r2SCAN meta-GGA run on Au2Zn3 (space group #164), (11-20) face, 8.6 Å thin film finished: average nearest-neighbor distance ⟨dNN⟩ = 2.574 Å, slab thickness d between the centres of the outermost atoms = 6.750 Å, shortest interatomic distance = 2.543 Å
r2SCAN meta-GGA run on Rh5Zn (space group #123), (101) face, 7.8 Å thin film finished: average nearest-neighbor distance ⟨dNN⟩ = 2.579 Å, slab thickness d between the centres of the outermost atoms = 6.809 Å, shortest interatomic distance = 2.542 Å
HSE06 hybrid DFT run on Ga3AlP3As (space group #25), (100) face, 9.7 Å thin film finished: average nearest-neighbor distance ⟨dNN⟩ = 2.362 Å, slab thickness d between the centres of the outermost atoms = 8.434 Å, shortest interatomic distance = 2.328 Å
GGA-PBEsol run on ZnIn8, (100) surface slab, ~10 Å slab cut parallel to {110} of the cubic parent structure, with Mg occupying the outermost In sites finished: average nearest-neighbor distance ⟨dNN⟩ = 3.068 Å, thickness d from the bottommost to the topmost atom = 7.744 Å, dNN between a substituted site and the rest of the film = 3.028 Å
HSE06 hybrid DFT run on Fr2AsOF5 (space group #107), (100) face, 6.4 Å thin film finished: average nearest-neighbor distance ⟨dNN⟩ = 2.058 Å, slab thickness d between the centres of the outermost atoms = 5.247 Å, shortest interatomic distance = 1.656 Å
HSE06 hybrid DFT run on AgAlTe2 (space group #31), (100) face, 8.8 Å thin film finished: average nearest-neighbor distance ⟨dNN⟩ = 2.607 Å, slab thickness d between the centres of the outermost atoms = 7.811 Å, shortest interatomic distance = 2.498 Å
r2SCAN meta-GGA run on Ni2SnSb (space group Pbcm), (010) surface, 10.2 Å film finished: average nearest-neighbor distance ⟨dNN⟩ = 2.529 Å, slab thickness d between the centres of the outermost atoms = 8.907 Å, shortest interatomic distance = 2.479 Å
r2SCAN meta-GGA run on Sc3MnC3 (space group #63), (001) face, 7.0 Å thin film finished: average nearest-neighbor distance ⟨dNN⟩ = 1.986 Å, slab thickness d between the centres of the outermost atoms = 4.792 Å, shortest interatomic distance = 1.760 Å
GGA-PBEsol run on Ru3Co2Ni (space group #156), (11-20) face, 3.9 Å thin film finished: average nearest-neighbor distance ⟨dNN⟩ = 2.361 Å, slab thickness d between the centres of the outermost atoms = 2.480 Å, shortest interatomic distance = 2.236 Å
r2SCAN meta-GGA run on Ba2InO3Cl (space group #129), (100) face, 6.3 Å thin film finished: average nearest-neighbor distance ⟨dNN⟩ = 2.388 Å, slab thickness d between the centres of the outermost atoms = 4.359 Å, shortest interatomic distance = 2.082 Å
r2SCAN meta-GGA run on Mo3Pd2N (space group P4132), (001) surface, 6.8 Å film finished: average nearest-neighbor distance ⟨dNN⟩ = 2.217 Å, slab thickness d between the centres of the outermost atoms = 6.141 Å, shortest interatomic distance = 1.922 Å
r2SCAN meta-GGA run on Sn2BiSbTe5 (space group #8), (010) face, 12.4 Å thin film finished: average nearest-neighbor distance ⟨dNN⟩ = 2.915 Å, slab thickness d between the centres of the outermost atoms = 10.18 Å, shortest interatomic distance = 2.774 Å
GGA-PBEsol run on Pd3In2Sb, (110) surface slab, ca. 12 Å thick, in the ordered crystal's own setting, outermost In sites occupied by Ga finished: average nearest-neighbor distance ⟨dNN⟩ = 2.599 Å, thickness d from the bottommost to the topmost atom = 10.22 Å, dNN between a substituted site and the rest of the film = 2.477 Å
r2SCAN meta-GGA run on TaTi2Si3 (space group #10), (100) face, 5.6 Å thin film finished: average nearest-neighbor distance ⟨dNN⟩ = 2.547 Å, slab thickness d between the centres of the outermost atoms = 4.338 Å, shortest interatomic distance = 2.499 Å
HSE06 hybrid DFT run on K2MgGeS4 (space group #121), (100) face, 11.4 Å thin film finished: average nearest-neighbor distance ⟨dNN⟩ = 2.505 Å, slab thickness d between the centres of the outermost atoms = 10.22 Å, shortest interatomic distance = 2.221 Å
GGA-PBEsol run on TiRhP (space group #189), (10-10) face, 10.8 Å thin film finished: average nearest-neighbor distance ⟨dNN⟩ = 2.397 Å, slab thickness d between the centres of the outermost atoms = 9.463 Å, shortest interatomic distance = 2.315 Å